The neutral Se_Sb defect in a sheet of Bi4Sb2SeTe8 (30-atom supercell, elemental reference states) was studied in r2SCAN+D3(BJ)-ATM (remark: doubtful: it includes the strain energy of another functional's geometry), where its E_f equals 1.23 eV.